Calculated properties

formula & system & functional & Q$_{Bader}$(K), q = +1 [e] \\
\hline
macedonite (PbTiO$_3$) & point defect K$_{i}$ & r2SCAN & 0.73 \\